Simulation summary

| Crystal | Space group | System | Functional | Remark | Substitution energy [eV] |
|---|---|---|---|---|---|
| trigonal SnWS3Se | P3m1, No. 156 | Se-site Bi, -1% (0001) epitaxial strain, dopant fraction 1/4 | LDA | doubtful: it includes the strain energy of another functional's geometry | 1.90 |
| MgCu2-type CaAl2 | - | Al-site Ga, 1 out of 16 | PBE | - | -0.19 |
| Hf3ZrO8 | Pmm2 | Si substituting for Hf (site 2 of 2), 1 in 6 | SevenNet-0 (machine-learned potential) | - | 2.85 |
| tetragonal Zr3GeO8 | I-42m, No. 121 | Zr-site Y (8-fold site), 1 out of 6 | PBEsol | - | 2.13 |
| trigonal TiSnSe4 | P3m1, No. 156 | Se-site Sb (site 3 of 4), 1 out of 16 | r2SCAN+D3(BJ) | doubtful | 1.99 |
| SnSi3C4 | P3m1 | B substituting for C (site 1 of 4), under -1.5% of biaxial strain in the (0001) plane (on the ordered crystal's own axes), 1 in 16 | PBEsol | - | 1.62 |
| orthorhombic WMoN2 | Pmm2, No. 25 | W-site Sb, 1 out of 8 | PBEsol | - | 3.18 |
| hexagonal Ti3Se4 | P6_3/m, No. 176 | Se-site P (4-fold site), 1 out of 16 | PBEsol | - | 0.89 |
| wurtzite CdS | P6_3mc, No. 186 | Cd-site Ag, 1 out of 18 | SevenNet-l3i5 (machine-learned potential) | - | 1.43 |
| rhombohedral BaSrF4 | R-3m, No. 166 | Sr-site Ca, 1 out of 4 | r2SCAN | doubtful: it includes the strain energy of another functional's geometry | 0.34 |
| triclinic ScInSiGeO7 | P1, No. 1 | O-site N (site 2 of 7), 1 out of 21 | PBE | - | 4.75 |
| YSc2In2N5 | R-3m | Al substituting for In, 1 in 6 | PBEsol | doubtful: it includes the strain energy of another functional's geometry | -2.21 |
| GaS | - | Br substituting for S in a sheet, 1 in 18 | MACE-MPA-0 (machine-learned potential) | - | 0.34 |
| tetragonal W2AuAl5 | P4/mmm, No. 123 | Au-site Li, 1 out of 4 | RPBE | doubtful: it includes the strain energy of another functional's geometry | -0.48 |
| stannite-type Cu2CdSnTe4 | - | Cu-site Pd, 1 out of 8 | PBE | - | 0.19 |
| MgFeB4 | P6/mmm | In substituting for Mg, 1 in 4 | PBE | - | 2.52 |
| tetragonal ZnCdGe2P4 | I-4, No. 82 | Cd-site Au, 1 out of 4 | MACE-MPA-0 (machine-learned potential) | - | 0.15 |
| rhombohedral CrFeO3 | R-3, No. 148 | Fe-site Cd, 1 out of 8 | optB88-vdW | doubtful: it includes the strain energy of another functional's geometry | 0.98 |
| ringwoodite (Mg2SiO4) | - | Si-site Al, 1 out of 4 | SevenNet-0 (machine-learned potential) | - | 1.52 |
| orthorhombic WMoSe4 | Pmma, No. 51 | Se-site P (next to 2 Mo and 1 W), 1 out of 16 | PBE+D3(BJ) | - | 1.17 |
| tetragonal HfZrO4 | I-4m2, No. 119 | Hf-site Sc, 1 out of 5 | r2SCAN | doubtful: it includes the strain energy of another functional's geometry | 3.33 |
| HfTi3Si8 | C2 | As substituting for Si (next to 2 Si and 4 Ti), 1 in 24 | PET-OMAD-S (machine-learned potential) | - | 0.54 |
| orthorhombic Pt2GeSi | Pmc2_1, No. 26 | Ge-site Ga, 1 out of 8 | r2SCAN+SOC | doubtful: it includes the strain energy of another functional's geometry | -0.88 |
| Sr2TiTaO6 | P4/mmm | Sn substituting for Ti, 1 in 4 | MACE-MPA-0 (machine-learned potential) | - | 5.22 |